Simulation summary

1. free pair of neutral sodium and silver atoms, minimum-energy electronic state among those found: scalar-relativistic r2SCAN highest occupied molecular orbital energy at a separation of 0.5 Å -5.49 eV, highest occupied molecular orbital energy at a separation of 0.6 Å -6.31 eV, highest occupied molecular orbital energy at a separation of 0.7 Å -5.00 eV, highest occupied molecular orbital energy at a separation of 0.8 Å -4.30 eV, highest occupied molecular orbital energy at a separation of 0.9 Å -3.75 eV, highest occupied molecular orbital energy at a separation of 1 Å -3.37 eV
2. the reaction Mo(EtCp)* + O* → Mo* + cyclo[C(CH2CH3)(O)CHCHCHCH]* on Mo(110): RPBE//rev-vdW-DF2 (remark: this method puts whole depositions too far uphill) Δ_rE for separately adsorbed species 1.26 eV
3. CoI2_ads on cobalt (0001): optB88-vdW//rev-vdW-DF2 (remark: the same calculation in rev-vdW-DF2 missed its lab check) adsorption energy ΔE_ads (exothermic negative) -4.07 eV, formation energy, ΔE_form, using solid Co, HI gas and H2 gas as references -3.20 eV
4. RuAl(110) (clean surface), N atom (in C8H24N4Ta; bonded to 2 C and Ta; N-C 1.45 to 1.46 Å, N-Ta 2.01 Å) of reacted Ta(NMe2)5 (split into C8H24N4Ta (on Al and Ru), C2H5N (on Al and Ru) and H (on Ru)), adsorbate coverage of 1.00 per nm²: RPBE ΔSCF on r2SCAN+rVV10 geometries (remark: not checked against measurements; other products may be lower) N 1s core-level shift with respect to the mean of the nonequivalent N sites bound to 2 C and Ta in gaseous PDMAT after adding the adsorbate-free surface's work function 0.16 eV
5. H-covered Si(110), reaction SnCl2(g) + H* → SnHCl2* (insertion in a surface bond) at a surface Si atom, 1.25 nm² cell: r2SCAN+rVV10 TS bond length of the new Sn-Si bond 2.64 Å, TS bond length of the new Sn-H bond 1.87 Å, saddle-point distance R(Si···H) of the bond broken in the reaction 2.20 Å, lower bound on the imaginary barrier frequency ω‡ 335 cm^-1
6. monoclinic ZrO2 in P21/c, vacancy of O next to a vacancy of O, charge +1, spin 1/2, on the O site with 4 Zr at a mean 2.21 Å and the O site with 3 Zr at a mean 2.09 Å, about C1 symmetry, nucleus: Zr with 6 O at 2.03 to 2.26 Å, with the most spin: DD-PBE0 on HSE06 geometries (remark: not checked against measurements) e²qQ/h (⁹¹Zr) -54.8 MHz
7. bare rutile TiO2(110), ordered monolayer of the thiol C8H18S (R-SH → RS* + H*, R = octyl, H* on a surface anion), 2-molecule cell, 5.23 molecules/nm²: BEEF-vdW on rev-vdW-DF2 geometries (remark: not checked against measurements; sensitive to the slab's thickness; not every molecule is bonded to the surface; protons moved, so the layer isn't quite the equation's product) SAM formation energy per molecule vs the unfunctionalized surface and gas-phase precursor (negative if exothermic) -0.77 eV
8. the reactant complex of the gas-phase addition MoO2I2 + CH3OH → MoO(CH3O)(OH)I2, singlet: r2SCAN-D4//ωB97X-D3(BJ) (remark: not checked against measurements) H − H(separated reactants) at 298 K -37.6 kJ/mol
9. decomposition of HCN* to CH* + N* on the Mo/N-terminated (001) surface of β-Mo2N: rev-vdW-DF2 (remark: not checked against measurements) Δ_rE for separately adsorbed species -0.95 eV
10. reaction PO2I(g) + e⁻ → POI⁺(g) + O(g) + 2e⁻: ωB97M-V//ωB97X-D3(BJ) (remark: not checked against measurements) thermodynamic energy threshold E_thr at 0 K 14.51 eV
11. rs-AlN with 50 cation% In, no applied stress, one SQS realization with cell contents Al24In24N48: r²SCAN (remark: the same calculation in r2SCAN+rVV10 missed its lab check) relative energy (wurtzite phase = 0) 569.3 meV per formula unit
12. fluorinated m-ZrO2(-111) with 18.0 F/nm², reaction ZrCl2* + 2 F* → Zr vacancy + ZrF2Cl2(g) at a top Zr atom (originally bonded to already come out onto the surface, 6.4 Å from its site, and has 6 F), rebuilt surface geometry, in-plane cell area 1.33 nm²: HSE06-D3(BJ)//r2SCAN+rVV10 (remark: not checked against measurements; the surface has many rebuilt forms, and lower ones may exist; the surface is metastable, as it has a lower form) E_des of the etch product 2.44 eV
13. bare W(110), reaction FC6H4NH2 → C6H5FN* + H* (by C-H scission), 1.13 nm² cell: RPBE//r2SCAN+rVV10 (remark: not checked against measurements) reaction energy from the separated reactants to the adsorbed products -1.22 eV
14. TiAlN2 in I4_1/amd, one F atom captured by the Al monovacancy, F next to 1 Al and 2 Ti and 4 N, one Ti atom moved from its own site to a site of Al, including the vacancy's formation, F taken from F2 gas, removed Al referred to the pure element: r²SCAN (remark: not checked against measurements) E_sol (no ZPE) 1.47 eV, heat of solution with zero-point correction 1.52 eV
15. F-loss channel forming PFCl⁻ in DEA to gaseous PF2Cl: r2SCAN-D4//ωB97X-D3(BJ) (remark: not checked against measurements) thermodynamic energy threshold E_thr at 0 K 4.19 eV
16. a-Ta2O5 with an OH site density of 4.7 sites/nm², dicarbonyl(cyclopentadienyl)(ethyl)ruthenium adsorbed, 1.27 nm² periodic slab, gas held at 10 Pa: transition-state theory on ωB97M-V//r2SCAN+rVV10 (remark: not checked against measurements; one patch of a glass that a learned potential made; the slab has a lower form) log10 of the equilibrium fractional coverage by the intact molecule at 250 °C, ignoring reactions -3.7
17. ordered Sc0.125Al0.875N in Cm, Ru on the Sc site (Ru_Sc), ordered alloy: DD-RSH-CAM emission linewidth at 300 K for hole capture by the 0 charge state 0.63 eV
18. reaction TiCl* → Ti* + Cl* on Si-terminated TiSi(210) (axes b < c < a): optB88-vdW//rev-vdW-DF2 (remark: the same calculation in rev-vdW-DF2 missed its lab check; the saddle has no imaginary mode on a rigid slab; the top lies below the separated reactants or products) transition-state energy relative to the adsorbed reactant 0.91 eV
19. OH adsorbed on Ir(111) precovered with 7.8 CH per nm², 1.03 nm² cell: rev-vdW-DF2 net adsorbate charge (Bader partitioning of the electron density) -0.44 e, work function change upon adsorption, ΔΦ 0.12 eV, upper end of the adsorbate's harmonic vibrational spectrum 3623 cm^-1
20. phosphosilicate glass with one P to eight Si (modelled as Si32P4O74), one Kr atom, at one cell's bottleneck, in a ring of 9 Si, 1 P and 10 O atoms, centred 2.29 Å from the nearest atom of the undisturbed glass, closest contact Kr to O 2.78 Å: rev-vdW-DF2 on r2SCAN+rVV10 geometries (remark: not checked against measurements; the glass is a bond-switching model) overall permeation barrier along the optimal minimum-energy path (MEP) through the glass, referenced to the isolated gas species 1.68 eV, migration energy E_m (deepest site to the peak of the lowest-barrier path across the glass) 1.56 eV
21. zinc blende BP in F-43m, F on the P site (F_P): DD-RSH-CAM 300 K emission peak width (FWHM) for capture of a CBM electron by the +1 charge state 0.23 eV
22. C11b WSi2(110)/TiN(111)/C11b WSi2(110) junction with 7 atomic layers of Ti-terminated rock-salt TiN, stack listed bottom to top, 3:7:3 surface unit cells, maximum strain 1%, twist between close-packed rows of successive crystals 19° then 19°: r²SCAN (remark: an idealized interface) vertical distance between the facing atomic planes of TiN and the WSi2 above it 2.32 Å, d_min(N-Si) between the TiN and the top WSi2 3.43 Å, d_min(N-W) between the TiN and the top WSi2 3.66 Å, d_min(Ti-Si) between the TiN and the top WSi2 2.47 Å, d_min(Ti-W) between the TiN and the top WSi2 2.65 Å
23. baddeleyite-type (P21/c) Hf0.5Zr0.5O2 with Ge substituting 6.25% of the cations and uncompensated vacancies on 1.56% of the O sites, no applied stress, one SQS realization with cell contents Hf15Zr15Ge2O63: r²SCAN (remark: not checked against measurements) computed VBM–CBM gap (counting any defect levels) 2.93 eV
24. polar orthorhombic (Pca21) HfO2 with Zr on 25% of the cation sites, with the dopants filling adjacent cation planes in turn, normal to the polar phase's c axis, stress-free, Hf24Zr8O64 cell, single domain, axis 1 the long one and 3 along the polarization as counted from fluorite: HSE (remark: not checked against measurements) second-order elastic constant C44 97 GPa, second-order elastic constant C55 90 GPa, second-order elastic constant C66 133 GPa
25. free-standing (100) film of 6 cation layers cut from body-centred tetragonal (P42/mnm) ZnO, indexed with a = 5.5 Å, b = 5.5 Å, c = 3.3 Å, no adsorbates: r2SCAN+rVV10 (remark: not checked against measurements) average bond length d_avg of surface O coordinated to 3 metal atoms 1.88 Å, average Bader charge on surface O atoms bonded to 3 cations -1.23 e, average bond length d_avg of surface O coordinated to 4 metal atoms 1.97 Å, average Bader charge on surface O atoms bonded to 4 cations -1.26 e
26. methyl-terminated amorphous SiO2 with residual OH (2.8 Si-CH3 and 1.4 OH per nm²), a model of SiOCH, reaction [C5H15N2Si]* + Ru(tmm)(CO)3 → [C5H15N2Si]Ru(tmm)(CO)2* + CO (Ru(tmm)(CO)3 = tricarbonyl(trimethylenemethane)ruthenium) at a full inhibitor layer of tris(dimethylamino)(methyl)silane (bound by SiMe(NMe2)3 + H* → SiC5H15N2* + C2H7N; 0.7 per nm²), 1.45 nm² periodic slab, gas held at 10 Pa: transition-state theory on ωB97M-V//r2SCAN+rVV10 (remark: not checked against measurements; an unconfirmed saddle; one patch of a glass that a learned potential made; the slab may have a lower form; with estimated vibrations) log10(net TOF / s⁻¹) at 150 °C, without competing reactions -17.3, log10(net TOF / s⁻¹) at 250 °C, without competing reactions -14.1, log10(net TOF / s⁻¹) at 350 °C, without competing reactions -11.9
27. amorphous InGaZnO4 quenched at 270 K/ps, O atom (neighbours Ga at 1.89 Å (which has 5 O), Zn at 2.20 Å (4 O), In at 2.20 Å (6 O), In at 2.21 Å (5 O), Zn at 2.47 Å (4 O); 2.78 Å from the defect) at an O vacancy holding one H (charge +1; as H on metal; the missing O was bonded to 2 In and 2 Zn; nearest metals Zn at 1.7 Å, Zn at 2.0 Å, In at 2.1 Å, In at 3.0 Å and In at 3.5 Å): r2SCAN ΔSCF (remark: not checked against measurements; a learned potential made the glass; without the cell's charged background, about 0.2 eV higher per unit of positive charge) O 1s XPS binding energy shift vs. the mean over O atoms in the defect-free film 0.30 eV
28. hydrogen outdiffusion at the silicon-terminated (111) surface of C54 TiSi2, axes a < b < c, the most weakly bound atom of an adsorbed layer of 10.3 H atoms/nm² (7 per cell), with the others left on the surface, from its most stable site up to 2.15 Å deep to that on the surface: r2SCAN+rVV10 on rescaled rev-vdW-DF2 geometries (remark: not checked against measurements; the clean surface is partly reconstructed; the shallow and deep sites lie at nearly one depth; the layer reconstructs the surface, and other reconstructions may be lower) overall energy barrier without zero-point correction 0.47 eV
29. thermal ALD of Rh on Rh(111) from RhCl3, then (CH3)3CNH2, doses: 10 Pa for 2 s then 100 Pa for 10 s, with 5 s purges: a mean-field microkinetic model on r2SCAN+rVV10//rev-vdW-DF2 (worse than guessing on published processes) (remark: this model missed its lab check; the slab's lower magnetic state isn't used; unlimited, CVD-like growth from an endless supply of gas) net GPC (Rh, 300 °C) 0.67 atoms/nm², net GPC (Rh, 400 °C) 4.5 atoms/nm²
30. Cu2O(100) with 5.6 bridging OH per nm² (a model of copper's native oxide), MoCl5 adsorbed on a full inhibitor layer of butylphosphonic acid (bound by BuPO3H2 + OH* → PC4H10O3* + H2O; 5.6 per nm²), 1.43 nm² cell: transition-state theory on optB88-vdW//r2SCAN+rVV10 (remark: not checked against measurements; the adsorbed precursor is ionized, so this holds only at about one per cell; with estimated vibrations) Arrhenius parameter E_a of molecular desorption at 400 °C 0.74 eV, log10 of the rate constant for non-dissociative desorption in s⁻¹ at 250 °C 9.4, log10 of the rate constant for non-dissociative desorption in s⁻¹ at 400 °C 11.0, log10 of the rate constant for non-dissociative desorption in s⁻¹ at 550 °C 12.0
31. a-HfO2 with an OH site density of 6.7 sites/nm², (cyclopentadienyl)tris(dimethylamido)hafnium adsorbed on a full inhibitor layer of methanethiol (bound by MeSH + OH* → CH3S* + H2O; 3.3 per nm²), slab cell with a surface area of 1.19 nm²: r2SCAN+rVV10 (remark: not checked against measurements; one patch of a glass that a learned potential made) non-dissociative adsorption energy (negative if bound) -1.02 eV
32. W(110)/w-Al0.67Sc0.33N(0001)/W(110) capacitor in short circuit, 6 cation planes thick, ordered alloy with zigzag chains of the rarer cation, bcc W strained to fit the film, abrupt single-domain model, planes counted from the interface that the polarization points away from: r2SCAN+rVV10 (remark: not checked against measurements) average Bader charge of the cations in cation plane 1 2.18 e, average Bader charge of the cations in cation plane 2 2.22 e, average Bader charge of the cations in cation plane 3 2.22 e, average Bader charge of the cations in cation plane 4 2.22 e, average Bader charge of the cations in cation plane 5 2.22 e, average Bader charge of the cations in cation plane 6 2.08 e